[DFT (r2SCAN)] TaVW2 (P2/m): mean distance from the V site to its 8 nearest neighbours = 2.723 Å